Computed values

Crystal & Symmetry & Method & Result \\
\hline
MgMnGe2O6 & C2/c & r2SCAN+U & mh at 24° to the (001) plane normal 7.8 mₑ; hole effective mass along the b axis 15 mₑ; effective hole mass mh parallel to [10−1] 19 mₑ \\
Ba2Bi2S5 & C2/m & r2SCAN+rVV10 & hole mass parallel to the c-axis 0.24 mₑ; hole effective mass along the b axis 0.47 mₑ; mh* normal to the bc plane 13 mₑ \\